## orthorhombic FeMnSi4W2 (space group Pmc2_1), (2,2) superlattice
r2SCAN+rVV10 results
remark: doubtful: it includes the strain energy of another functional's geometry
energy of formation: 0.02 eV per atom

## monoclinic GeSe2Sn (space group Cm)
PET-MAD-S 1.6 (machine-learned potential) results
energy of formation: -0.28 eV per atom

## hexagonal yttrium scandate (YScO3) (space group P6_3/mmc)
DFT (PBE) results
energy of formation: -3.55 eV per atom

## Cr3Si-type Mo3Pt
DFT (PBE) results
energy of formation: -0.11 eV per atom

## tetragonal GeO2SnSr6 (space group P4/mmm), (1,1) superlattice
MACE-MPA-0+D3(BJ) (machine-learned potential) results
energy of formation: -1.61 eV per atom

## Heusler Co2SnV
rSCAN results
remark: doubtful: it includes the strain energy of another functional's geometry
energy of formation: -0.09 eV per atom

## tetragonal CNNbZr (space group P4/mmm), (3,3) superlattice
PET-OMAD-S (machine-learned potential) results
energy of formation: -1.18 eV per atom

## rhombohedral H4HfZr (space group R-3m)
AM05 results
remark: doubtful: it includes the strain energy of another functional's geometry
energy of formation: -0.55 eV per atom

## Ti4Si2PbGe (space group Pmmm), 2 + 2 superlattice
PET-MAD-S 1.6 (machine-learned potential) results
remark: doubtful: the cells may differ in a second way, such as a distortion that only some of them made, so their differences needn't come from the stated change
energy of formation: -0.29 eV per atom

## orthorhombic As2In3P (space group Imm2)
PBE+D3 results
energy of formation: -0.25 eV per atom

## trigonal Al2MoN4W (space group P3m1), (1,1) superlattice
DFT (LDA) results
energy of formation: -0.95 eV per atom

## tetragonal InMgNb6 (space group P-4m2), (2,2) superlattice
PET-MAD-S 1.6 (machine-learned potential) results
energy of formation: 0.10 eV per atom